| Formula | System | Theory | Remark | Result |
|---|---|---|---|---|
| Al(CH3)2 adsorbed on Al/Sc-terminated Al3Sc(111) precovered with 5.2 I per nm² | 1.16 nm² cell | RPBE//rev-vdW-DF2 | the same calculation in rev-vdW-DF2 missed its lab check on clean surfaces; the layer rearranges into a higher form than its reference, and a lower one may exist | formation energy (against Al(s), CH4(g) and H2(g)) 1.62 eV; change in adsorption energy from the clean surface (positive if weaker) 0.70 eV |
| interstitial carbon close to the interface of Al<sub>2</sub>O<sub>3</sub> with the (0001) face of 4H-SiC | 4.0 Å into the amorphous Al2O3 from interface 2, the C face, (000-1), of 4H-SiC against Al2O3, bonded to 1 Al + 2 O at charge +2, bonded to 5 Al at charge -4, Fermi level at the VBM of 4H-SiC, against graphite | hybrid DFT (HSE06) | one site in one model; includes a wider rearrangement of the stack; not checked against measurements | formation energy (charge 0) 3.09 eV |
| extra H atom at an interstitial site near the amorphous HfO<sub>2</sub>/amorphous Al<sub>2</sub>O<sub>3</sub> interface | 1.0 Å into the amorphous Al2O3 from interface 1, bonded to 1 O at charge +1, bonded to 1 Al + 1 Hf at charge -1, Fermi level at the VBM of amorphous HfO2, against H2 molecules | hybrid DFT (HSE06) | one site in one model; not checked against measurements | formation energy (charge +1) -3.07 eV; formation energy (charge -1) 4.39 eV |
| Ge monovacancy in the vicinity of the Si<sub>0.75</sub>Ge<sub>0.25</sub>(110)/SiO<sub>2</sub> interface with Si<sub>0.75</sub>Ge<sub>0.25</sub> epitaxially strained to Si | 4.6 Å into the Si0.75Ge0.25 from interface 2, at a site bonded to 4 Si, Fermi level at the VBM of Si0.75Ge0.25, against Ge | hybrid DFT (HSE06) | one site in one model; a nearby site is lower; a lower state of another sort isn't counted; includes a wider rearrangement of the stack; the carrier is trapped on other atoms nearby; its rebonding leaves an atom further out short of a bond; not checked against measurements | formation energy (charge -1) 5.45 eV |
| SiHCl<sub>2</sub>* on Ni/Si-terminated NiSi(111) precovered with 6.9 Cl*/nm² | 1.16 nm² cell | r2SCAN+rVV10//rev-vdW-DF2 | the same calculation in rev-vdW-DF2 missed its lab check on clean surfaces | formation energy (against HCl(g), SiH4(g) and H2(g)) -1.96 eV; change in adsorption energy from the clean surface (positive if weaker) 0.85 eV |
| Al(dmap) adsorbed on Al/Cu-terminated θ-CuAl2(101) | dmap: 1-dimethylamino-2-propoxide | optB88-vdW//rev-vdW-DF2 | the same calculation in rev-vdW-DF2 missed its lab check | formation energy (against Al(s), CH4(g), H2O(g), NH3(g) and H2(g)) 1.85 eV |
| oxygen vacancy (V_O) in the vicinity of the β-Ga<sub>2</sub>O<sub>3</sub>(-201)/amorphous SiO<sub>2</sub> interface | 1.0 Å into the β-Ga2O3 from interface 1, at a site bonded to 3 Ga, Fermi level at the VBM of β-Ga2O3, against O2 molecules | hybrid DFT (HSE06) | one site in one model; not checked against measurements | formation energy (charge +2) -0.66 eV; formation energy (charge +1) 1.97 eV; formation energy (charge 0) 4.24 eV |
| As-vacancy defect near the interface of pseudomorphically strained In<sub>0.5</sub>Al<sub>0.5</sub>As on In<sub>0.5</sub>Ga<sub>0.5</sub>As(001) | 5.1 Å into the In0.5Al0.5As from interface 1, at a site bonded to 2 Al + 2 In, Fermi level at the VBM of In0.5Ga0.5As, against grey As | DFT (r2SCAN) | one site in one model; not checked against measurements | formation energy (charge +1) 2.79 eV; formation energy (charge 0) 3.38 eV; formation energy (charge -1) 3.85 eV |
| extra Zn atom at an interstitial site near the amorphous HfO<sub>2</sub>/amorphous In<sub>3</sub>GaZn<sub>2</sub>O<sub>8</sub> interface | 7.0 Å into the amorphous In3GaZn2O8 from interface 2, bonded to 4 O at charge +2, Fermi level at the VBM of amorphous In3GaZn2O8, against hcp Zn | hybrid DFT (HSE06) | one site in one model; a hybrid's energy for a metal is a doubtful reference; not checked against measurements | formation energy (charge +2) -4.80 eV |
| Al(CH3)2ClF adsorbed on Al/Ru-terminated RuAl(110) | - | optB88-vdW//rev-vdW-DF2 | the same calculation in rev-vdW-DF2 missed its lab check; an adsorbate has partly split | formation energy (against Al(s), CH4(g), HCl(g), HF(g) and H2(g)) -3.07 eV |
| N on O's site near the interface of amorphous HfO2 on amorphous InGa3Zn2O8 | 5.5 Å into the amorphous HfO2 from interface 1, at a site bonded to 4 Hf, Fermi level at the VBM of amorphous InGa3Zn2O8, against N2 molecules and O2 molecules | DFT (r2SCAN) | one site in one model; not checked against measurements | formation energy (charge 0) 5.12 eV; formation energy (charge -1) 6.79 eV |
| interstitial H near the interface of amorphous La2O3 on amorphous SiO2 | 2.4 Å into the amorphous SiO2 from interface 1, bonded to 1 O at charge +1, bonded to 1 Si at charge -1, Fermi level at the VBM of amorphous La2O3, against H2 molecules | DFT (r2SCAN) | one site in one model; includes a wider rearrangement of the stack; not converged with the cell's size; not checked against measurements | formation energy (charge -1) 3.23 eV |
| SiHI<sub>2</sub> on Si-precovered (11.8 nm⁻²), Si-terminated TaSi<sub>2</sub>(10-12) | 1.53 nm² cell | RPBE//rev-vdW-DF2 | the same calculation in rev-vdW-DF2 missed its lab check on clean surfaces | formation energy (against HI(g), SiH4(g) and H2(g)) -1.71 eV |
| atomic H adsorbed on Ir(111) precovered with 2.5 hfac per nm² | 1.61 nm² cell, hfac: hexafluoroacetylacetonate | RPBE//rev-vdW-DF2 | the same calculation in rev-vdW-DF2 missed its lab check on clean surfaces | formation energy (against H2(g)) -0.25 eV |
| SiHI2 adsorbed on Si-terminated IrSi(011) (axes b < a < c) precovered with 4.4 PF3 per nm² | 1.57 nm² cell | r2SCAN+rVV10//rev-vdW-DF2 | the same calculation in rev-vdW-DF2 missed its lab check on clean surfaces; an adsorbed state may be short-lived | formation energy (against HI(g), SiH4(g) and H2(g)) -1.64 eV; change in adsorption energy from the clean surface (positive if weaker) 2.15 eV |
| Al_Hf defect near the interface between amorphous HfO<sub>2</sub> and the amorphous InGaZn<sub>4</sub>O<sub>7</sub> beneath it | 1.0 Å into the amorphous HfO2 from interface 1, at a site bonded to 5 O, Fermi level at the VBM of amorphous InGaZn4O7, against fcc Al and hcp Hf | hybrid DFT (HSE06) | one site in one model; not converged with the cell's size; a hybrid's energy for a metal is a doubtful reference; not checked against measurements | formation energy (charge +1) 1.78 eV |
| W_Si near the Si<sub>4</sub>O<sub>5</sub>N<sub>2</sub>/Si(001) interface | 1.4 Å into the amorphous Si4O5N2 from interface 2, at a site bonded to 1 N + 3 O, Fermi level at the VBM of Si, against bcc W and Si | hybrid DFT (HSE06) | one site in one model; a hybrid's energy for a metal is a doubtful reference; not checked against measurements | formation energy (charge +1) 4.67 eV; formation energy (charge 0) 5.32 eV |
| Rh(C2H4)2Cp adsorbed on Rh(211) precovered with 7.9 O per nm² | 1.78 nm² cell | r2SCAN+rVV10//rev-vdW-DF2 | the same calculation in rev-vdW-DF2 missed its lab check on clean surfaces; the slab's lower magnetic state isn't used | formation energy (against Rh(C2H4)2Cp(g)) -1.46 eV; change in adsorption energy from the clean surface (positive if weaker) 2.04 eV |
| Si vacancy near the Al<sub>2</sub>O<sub>3</sub>/Si(001) interface | 4.6 Å into the Si from interface 2, the lower (001) face of Si against Al2O3, at a site bonded to 4 Si, Fermi level at the VBM of Si, against Si | HISS | one site in one model; a nearby site is lower; a lower state of another sort isn't counted; not checked against measurements | formation energy (charge -1) 5.18 eV |
| interstitial O near the Si(111)/SiO<sub>2</sub> interface | 2.9 Å into the amorphous SiO2 from interface 1, bonded to 1 O + 1 Si at charge 0, bonded to 2 Si at charge -2, Fermi level at the VBM of Si, against O2 molecules | hybrid DFT (HSE06) | one site in one model; includes a wider rearrangement of the stack; not checked against measurements | formation energy (charge -2) 1.81 eV |
| c-C(CH<sub>2</sub>O)CHCHCHCH/Pt(111) | - | RPBE//rev-vdW-DF2 | the same calculation in rev-vdW-DF2 missed its lab check | formation energy (against H2O(g), CH4(g) and H2(g)) 8.72 eV |
| V_O near the a-La<sub>2</sub>O<sub>3</sub>/a-HfO<sub>2</sub> interface | 3.2 Å into the amorphous HfO2 from interface 2, at a site bonded to 3 Hf, Fermi level at the VBM of amorphous La2O3, against O2 molecules | HISS | one site in one model; not converged with the cell's size; a lower structure may be missing; not checked against measurements | formation energy (charge +2) -1.38 eV |
| CHNH on the Al-terminated (10-11) surface of Ni<sub>2</sub>Al<sub>3</sub> | - | RPBE//rev-vdW-DF2 | the same calculation in rev-vdW-DF2 missed its lab check | formation energy (against CH4(g), NH3(g) and H2(g)) 0.89 eV |
| interstitial In near the interface of amorphous Al2O3 on amorphous InGaZn4O7 | 4.5 Å into the amorphous Al2O3 from interface 2, bonded to 6 O at charge +3, bonded to 1 Al + 1 O at charge +1, Fermi level at the VBM of amorphous InGaZn4O7, against tetragonal In | hybrid DFT (HSE06) | one site in one model; a hybrid's energy for a metal is a doubtful reference; not checked against measurements | formation energy (charge +3) -6.53 eV; formation energy (charge +2) -2.87 eV; formation energy (charge +1) -0.29 eV |